Simulation summary

MS1 run on rhombohedral Ag8SF6 [R-3] (remark: doubtful: it includes the strain energy of another functional's geometry) finished: formation energy = -0.75 eV/atom
PET-OMat-S (machine-learned potential) run on Ta2Mn2IrRh3 [Fmmm] finished: formation energy = -0.47 eV/atom
SOGGA run on monoclinic Ba2SrIn2P4 [C2/m] finished: formation energy = -0.78 eV/atom
DFT (r2SCAN) run on triclinic Ca2Sb2O7 [P-1] finished: formation energy = -2.18 eV/atom
DFT (PBEsol) run on monoclinic CuInSb [P21/m] finished: formation energy = 0.04 eV/atom
PET-OMat-S (machine-learned potential) run on monoclinic VRh [P2/m] finished: formation energy = -0.38 eV/atom
OFR2 run on orthorhombic GaAlNAs [P2221] (remark: doubtful: it includes the strain energy of another functional's geometry) finished: formation energy = -0.45 eV/atom
hybrid DFT (HSE06) run on tetragonal KRbLiVTe4 [I-4] finished: formation energy = -0.77 eV/atom
rev-vdW-DF2 run on orthorhombic ordered Pd3In1.5Ga0.5Tl [Cmmm] (remark: doubtful: it includes the strain energy of another functional's geometry) finished: formation energy = -0.34 eV/atom
DFT (PBEsol) run on trigonal HfNbRu2N4 [P3m1] (remark: doubtful: two programs disagree under PBEsol) finished: formation energy = -0.47 eV/atom
DFT (PBEsol) run on cubic MgYPt4 [F-43m] finished: formation energy = -0.90 eV/atom
r2SCAN+SOC run on cubic LiMgRhH6 [F-43m] finished: formation energy = -0.41 eV/atom